Calculated properties

Task: estimate the LAK on r2SCAN geometries result for an O atom (bonded to 1 In, 1 Ga and 1 Zn; 3.00 Å from the defect) at an O vacancy holding one H (charge -1; as H on metal; the missing O was bonded to 1 In, 1 Ga and 1 Zn; nearest metals Ga at 1.6 Å, In at 2.2 Å, Zn at 2.9 Å, In at 3.3 Å and In at 3.5 Å) in a-InGaZnO (In:Ga:Zn = 5:1:6) (remark: such values missed their lab check; a learned potential made the glass; it may ionize in a larger cell; metals trap two of the electrons, and in HSE06 such forms are almost never as stable as charge +1).
Answer: NQCC C_Q for ¹⁷O 2.95 MHz

Task: estimate the HSE06 on r2SCAN geometries result for a Ga atom (bonded to 4 O; to 5 O without the defect; 2.17 Å from the defect) at an O vacancy (charge 0; the missing O was bonded to 2 In and 2 Ga; nearest metals In at 1.9 Å, Ga at 2.2 Å, In at 2.3 Å, Ga at 2.4 Å and In at 2.9 Å) in a-InGaZnO (In:Ga:Zn = 3:2:1) (remark: such values missed their lab check; a learned potential made the glass).
Answer: ⁷¹Ga quadrupolar coupling constant C_Q -15.7 MHz